| formula | case | theory | normal translational energy En of Br at time 18.39 fs [eV] | normal translational energy En of Br at time 38.19 fs [eV] | normal translational energy En of Br at time 62.39 fs [eV] | normal translational energy En of Br at time 90.99 fs [eV] | normal translational energy En of Br at time 128.39 fs [eV] |
|---|---|---|---|---|---|---|---|
| germanium (100) (clean p(2×2) asymmetric-dimer starting surface, HBr uptake 1.6 nm⁻²) | recoil ejection of Br from the surface, single recoil event of 3.871 eV, outermost Br knocked outward at 0° to the surface normal, 1 Br-Ge bond to the substrate, 1.28 nm² supercell at 0 K | r²SCAN molecular dynamics | 3.13 | 2.19 | 1.42 | 0.89 | 0.59 |